Computed values

RPBE on rescaled rev-vdW-DF2 geometries run on O absorbed interstitially just under the Si-terminated (111) surface of TiSi2 (C54), axes a < b < c, 1.5 O atoms/nm², most stable site 2.15 to 4.3 Å deep (remark: the same calculation in rev-vdW-DF2 missed its lab check on pure metals; the clean surface is partly reconstructed) finished: absorption energy E_abs (O from gaseous H2O minus H2, negative values exothermic) = 1.27 eV, ΔE vs. O(ads) = 2.09 eV
BEEF-vdW on rescaled rev-vdW-DF2 geometries run on chlorine interstitial in the subsurface region of Ru(0001), Cl areal density 1.7 nm⁻², energetically preferred site between 2.15 and 4.3 Å deep (remark: the same calculation in rev-vdW-DF2 missed its lab check on pure metals; metastable, as a structure with a displaced host atom lies over 1 eV lower) finished: formation energy of absorbed chlorine from HCl(g) with ½ H2(g) as byproduct (negative means exothermic) = 7.37 eV, ΔE vs. Cl(ads) = 8.82 eV
r²SCAN+rVV10 on rescaled rev-vdW-DF2 geometries run on subsurface interstitial B under the Mo(110) surface, 1.8 B atoms/nm², most stable site up to 2.15 Å deep (remark: the same calculation in rev-vdW-DF2 missed its lab check on pure metals) finished: reaction energy ΔE for BH3(g) → absorbed B + 3/2 H2(g) (ΔE < 0 exothermic) = -0.32 eV, ΔE vs. B(ads) = 0.67 eV
RPBE on rescaled rev-vdW-DF2 geometries run on subsurface interstitial C under the Ru/Si-terminated CsCl-type RuSi(110) surface, 1.4 C atoms/nm², most stable site 2.15 to 4.3 Å deep (remark: the same calculation in rev-vdW-DF2 missed its lab check on pure metals) finished: absorption energy E_abs (C from gaseous CH4 minus 2 H2, negative values exothermic) = 3.73 eV, ΔE vs. C(ads) = 1.05 eV
RPBE on rescaled rev-vdW-DF2 geometries run on hydrogen interstitial in the subsurface region of Rh(100), H coverage of 1.7 atoms/nm², most favorable site at most 2.15 Å beneath the surface (remark: the same calculation in rev-vdW-DF2 missed its lab check on pure metals) finished: reaction energy ΔE for 1/2 H2(g) → absorbed H (ΔE < 0 exothermic) = 0.44 eV, ΔE vs. H(ads) = 0.80 eV
r²SCAN+rVV10 on rescaled rev-vdW-DF2 geometries run on hydrogen interstitial in the subsurface region of Cu(111), H coverage of 2.0 atoms/nm², most favorable site at most 2.15 Å beneath the surface (remark: the same calculation in rev-vdW-DF2 missed its lab check on pure metals) finished: reaction energy ΔE for 1/2 H2(g) → absorbed H (ΔE < 0 exothermic) = 0.43 eV, ΔE vs. H(ads) = 0.78 eV
r²SCAN+rVV10 on rescaled rev-vdW-DF2 geometries run on subsurface interstitial Cl under the Ir(111) surface, 1.7 Cl atoms/nm², most stable site 2.15 to 4.3 Å deep (remark: the same calculation in rev-vdW-DF2 missed its lab check on pure metals; a whole plane shifted sideways, so it may depend on the slab's size; metastable, as a structure with a displaced host atom lies over 1 eV lower) finished: formation energy of absorbed chlorine from HCl(g) with ½ H2(g) as byproduct (negative means exothermic) = 8.38 eV, ΔE vs. Cl(ads) = 9.37 eV
BEEF-vdW on rescaled rev-vdW-DF2 geometries run on subsurface interstitial H under the Al/Ir-terminated IrAl(110) surface, 2.0 H atoms/nm², most stable site 2.15 to 4.3 Å deep (remark: the same calculation in rev-vdW-DF2 missed its lab check on pure metals) finished: reaction energy ΔE for 1/2 H2(g) → absorbed H (ΔE < 0 exothermic) = 1.47 eV, ΔE vs. H(ads) = 1.90 eV
BEEF-vdW on rescaled rev-vdW-DF2 geometries run on interstitial fluorine just below the Al/Sc-terminated (111) surface of Al3Sc, F coverage of 1.1 atoms/nm², most favorable site at most 2.15 Å beneath the surface (remark: the same calculation in rev-vdW-DF2 missed its lab check on pure metals) finished: formation energy of absorbed fluorine from HF(g) with ½ H2(g) as byproduct (negative means exothermic) = 0.25 eV, ΔE vs. F(ads) = 2.02 eV
r²SCAN+rVV10 on rescaled rev-vdW-DF2 geometries run on nitrogen interstitial in the subsurface region of Ta(110), N coverage of 1.6 atoms/nm², most favorable site at most 2.15 Å beneath the surface (remark: the same calculation in rev-vdW-DF2 missed its lab check on pure metals) finished: reaction energy ΔE for NH3(g) → absorbed N + 3/2 H2(g) (ΔE < 0 exothermic) = -1.69 eV, ΔE vs. N(ads) = 0.64 eV
rev-vdW-DF2 run on O absorbed interstitially just under the Si-terminated NiSi2(111) surface, O coverage of 2.0 atoms/nm², most favorable site at most 2.58 Å beneath the surface (remark: this method missed its lab check on pure metals) finished: absorption energy E_abs (O from gaseous H2O minus H2, negative values exothermic) = 0.76 eV, ΔE vs. O(ads) = 0.76 eV
RPBE on rescaled rev-vdW-DF2 geometries run on subsurface interstitial F under the Si-terminated TaSi2(10-12) surface, 1.0 F atoms/nm², most stable site up to 2.15 Å deep (remark: the same calculation in rev-vdW-DF2 missed its lab check on pure metals; a host atom moved far off its site) finished: formation energy of absorbed fluorine from HF(g) with ½ H2(g) as byproduct (negative means exothermic) = 2.41 eV, ΔE vs. F(ads) = 3.43 eV
r²SCAN+rVV10 on rescaled rev-vdW-DF2 geometries run on N absorbed interstitially just under the Al-terminated RuAl(100) surface, N coverage of 1.4 atoms/nm², most favorable site at most 2.15 Å beneath the surface (remark: the same calculation in rev-vdW-DF2 missed its lab check on pure metals) finished: reaction energy ΔE for NH3(g) → absorbed N + 3/2 H2(g) (ΔE < 0 exothermic) = 2.21 eV, ΔE vs. N(ads) = 1.91 eV
RPBE on rescaled rev-vdW-DF2 geometries run on subsurface interstitial F under the Al/Rh-terminated RhAl(110) surface, 1.3 F atoms/nm², most stable site 2.15 to 4.3 Å deep (remark: the same calculation in rev-vdW-DF2 missed its lab check on pure metals) finished: formation energy of absorbed fluorine from HF(g) with ½ H2(g) as byproduct (negative means exothermic) = 3.98 eV
BEEF-vdW on rescaled rev-vdW-DF2 geometries run on subsurface interstitial O under the Al-terminated γ-TiAl(110) surface, indices of the four-atom cell, 1.5 O atoms/nm², most stable site 2.15 to 5 Å deep (remark: the same calculation in rev-vdW-DF2 missed its lab check on pure metals) finished: absorption energy E_abs (O from gaseous H2O minus H2, negative values exothermic) = -0.89 eV, ΔE vs. O(ads) = 0.97 eV
BEEF-vdW on rescaled rev-vdW-DF2 geometries run on interstitial hydrogen just below the Al/Ni-terminated (110) surface of NiAl, H coverage of 1.4 atoms/nm², most favorable site at most 2.15 Å beneath the surface (remark: the same calculation in rev-vdW-DF2 missed its lab check on pure metals) finished: reaction energy ΔE for 1/2 H2(g) → absorbed H (ΔE < 0 exothermic) = 0.80 eV, ΔE vs. H(ads) = 0.96 eV